Simulation summary

LaBiO3 in R3c, (11-20) surface by r2SCAN -> IP 4.48 eV
orthorhombic zinc monoarsenide, (111) surface by r2SCAN -> IP 4.57 eV
double perovskite CaSr2TeO6, (011) surface by r2SCAN -> IP 3.75 eV
SnSc2Te4 in C2/m, (100) surface by r2SCAN -> IP 4.48 eV
AgRbPS3 in C2/m, (110) surface by r2SCAN -> IP 5.09 eV
CuK2As in Cmcm, (100) surface by r2SCAN -> IP 1.58 eV
MgTe2O5 in Pbcn, (001) surface by r2SCAN -> IP 5.29 eV
Ti2Ba3O7 in Fmm2, (010) surface by r2SCAN -> IP 3.38 eV
InY3O6 in Cmc21, (110) surface by r2SCAN -> IP 5.63 eV
BaGeTeO6 in P312, (2-1-12) surface by r2SCAN+rVV10 -> IP 6.58 eV
Bi2Se2S in Pnma, (100) surface by r2SCAN+rVV10 -> IP 5.57 eV
AlCa2PN4 in P21/m, (10-1) surface by r2SCAN -> IP 3.03 eV
ordered Mg0.75Zn0.25S in Pmn21, (010) surface by r2SCAN -> IP 6.63 eV
Zn2MgS3 in Cmc21, (100) surface by r2SCAN -> IP 6.77 eV
barium copper sulfur fluoride in P4/nmm, (102) surface by r2SCAN -> IP 3.06 eV
ZnCaSi2O6 clinopyroxene, (110) surface by r2SCAN -> IP 7.54 eV
CaY2Te4 in P2/m, (111) surface by r2SCAN -> IP 5.24 eV
SrSnGeO5 in P-1, (110) surface by r2SCAN+rVV10 -> IP 6.58 eV
LiSm2OsO6 in P21/c, (011) surface by r2SCAN (remark: 4f levels left out) -> IP 3.73 eV
Ge2As2Te5 in P-3m1, (0001) surface by r2SCAN+rVV10 -> IP 4.88 eV
HfCd2O4 in C2/m, (100) surface by r2SCAN -> IP 6.01 eV
Sr2Bi2O2Te3 in C2/m, (20-1) surface by r2SCAN -> IP 5.06 eV
Mg2Te3O8 in C2/c, (110) surface by r2SCAN -> IP 6.50 eV
BiMg2O6P in Pnma, (301) surface by r2SCAN -> IP 5.33 eV
Ca2SiO4 in P-3m1, (11-20) surface by r2SCAN -> IP 3.90 eV
Pd2BaS3 in P21/m, (001) surface by r2SCAN+rVV10 -> IP 2.97 eV
sulvanite-type copper tantalum sulfide in P-43m, (100) surface by r2SCAN -> IP 4.77 eV
ilmenite-type zinc metagermanate in R-3, (0001) surface by r2SCAN -> IP 6.73 eV
Li4CoTeO6 in C2, (10-1) surface by r2SCAN -> IP 4.65 eV
Zn2SrAs2 in P-3m1, (10-11) surface by r2SCAN -> IP 3.78 eV
HfBaN2 in P4/nmm, (001) surface by r2SCAN -> IP 2.06 eV
CdAl4As4Se in R3m, (11-20) surface by r2SCAN+rVV10 -> IP 5.68 eV